First-principles data

We ran optB88-vdW//rev-vdW-DF2 on RhH(PF3)4 adsorbed on the Rh(111) surface precovered with 5.7 × 10^14 NH/cm² (slab cell with a surface area of 1.57 nm²) (remark: the same calculation in rev-vdW-DF2 missed its lab check on clean surfaces; an adsorbed state may be short-lived; it binds differently on the clean surface) and found that its E_ads − E_ads(clean surface), positive if weaker is 0.18 eV.

When atomic oxygen adsorbed on molybdenum (321) with C6H6 preadsorbed at 1.2 per nm² (slab cell with a surface area of 1.67 nm²) is calculated with rev-vdW-DF2 (remark: this method missed its lab check on clean surfaces; the clean surface's cell may differ in width), the E_ads − E_ads(clean surface), positive if weaker is -0.15 eV.